At the r²SCAN level, Sr3ZnTa2O9 in P4/mmm shows a ΔHf of -3.0 eV atom⁻¹.
According to r2SCAN+rVV10, Li2PbBi2 in I4mm has a ΔHf of -0.3 eV atom⁻¹.
According to HSE06, ZnGeO3 in R-3c has a ΔHf of -1.6 eV atom⁻¹.
At the r²SCAN level, BaMgGa3 in I-4m2 shows a ΔHf of -0.5 eV atom⁻¹.
According to r2SCAN+rVV10, MgAlTe2I in P3m1 has a ΔHf of -0.8 eV atom⁻¹.
According to r²SCAN, PbSnTa2S4 in P-3m1 has a ΔHf of -1.0 eV atom⁻¹.
At the r2SCAN+rVV10 level, Th2N2ClF in P4/nmm shows a ΔHf of -2.8 eV atom⁻¹.
According to PBEsol, SrCa2Hg2 in I4/mmm has a ΔHf of -0.5 eV atom⁻¹.
According to LDA, palladosilicide (Pd2Si) has a ΔHf of -0.8 eV atom⁻¹. Experiment gives it a formation enthalpy of -240 kJ/mol (298 K).
According to r2SCAN+rVV10, Li4IrH4 in I4/m has a ΔHf of -0.4 eV atom⁻¹.
According to PBEsol, Nb4CoZn in P4/mcc has a ΔHf of -0.1 eV atom⁻¹.
At the HSE06 level, ZnGaSnP3 in C2221 shows a ΔHf of -0.3 eV atom⁻¹.
At the r2SCAN+D4 level, ScSbO3 in R-3 shows a ΔHf of -2.6 eV atom⁻¹.
According to r²SCAN, Li12Zn3Al3Sn2 in R3m has a ΔHf of -0.3 eV atom⁻¹.
At the r2SCAN+rVV10 level, LiBaBiTe in Imm2 shows a ΔHf of -1.3 eV atom⁻¹.
At the r²SCAN level, LiHg(BF4)F2 in P1 shows a ΔHf of -2.6 eV atom⁻¹.
According to r²SCAN, KBaVO4 in Pnma has a ΔHf of -2.9 eV atom⁻¹.
At the r²SCAN level, Li2PtH2 in I4/mmm shows a ΔHf of -0.5 eV atom⁻¹.
According to r2SCAN+rVV10, KBa4Bi3O in I4/mcm has a ΔHf of -1.5 eV atom⁻¹.
At the r2SCAN+rVV10 level, BaSnH in Cmcm shows a ΔHf of -0.7 eV atom⁻¹.
According to r²SCAN, LaIr3Be2 in P6/mmm has a ΔHf of -0.7 eV atom⁻¹.
At the r²SCAN level, Pa5Si3 in P63/mcm shows a ΔHf of -0.4 eV atom⁻¹.
According to r2SCAN+rVV10, La3HfBi5 in P63/mcm has a ΔHf of -1.0 eV atom⁻¹.
At the HSE06 level, double perovskite Ba2InSbO6 shows a ΔHf of -2.2 eV atom⁻¹.